Computed values

CuZn2GaTe4 in #121 was studied in derived from HSE06, and from the study of doping limits (r²SCAN, against HSE06's band edges), where its span between the two doping limits equals 0.79 eV.

Within derived from HSE06, and from the study of doping limits (r²SCAN, against HSE06's band edges), MgAs2O6 in #162 is found to have a span between the two doping limits of 3.37 eV.

Within derived from HSE06, and from the study of doping limits (r²SCAN, against HSE06's band edges), MgBeSi2P4 in #82 is found to have a span between the two doping limits of 1.37 eV.

LiNbO3-type zinc tin trioxide was studied in derived from HSE06, and from the study of doping limits (r²SCAN, against HSE06's band edges), where its span between the two doping limits equals 2.19 eV.

Within derived from HSE06, and from the study of doping limits (r²SCAN, against HSE06's band edges), lanthanum oxytelluride in #139 is found to have a span between the two doping limits of 3.80 eV.

LiLaSe2 in #14 was studied in derived from HSE06, and from the study of doping limits (r²SCAN, against HSE06's band edges), where its span between the two doping limits equals 2.20 eV.

Within derived from HSE06, and from the study of doping limits (r²SCAN+rVV10, against HSE06's band edges), Cu2ZnSiTeS3 in #8 is found to have a span between the two doping limits of 0.61 eV.

Zn2SeS in #115 was studied in derived from HSE06, and from the study of doping limits (r²SCAN+rVV10, against HSE06's band edges), where its span between the two doping limits equals 3.21 eV.